DFT results

## strontium oxyorthosilicate (P4/ncc, no. 130), Rb_Sr center (6-fold site), 1 out of 12
MACE-MPA-0+D3(BJ) (machine-learned potential) results
substitution energy: 3.38 eV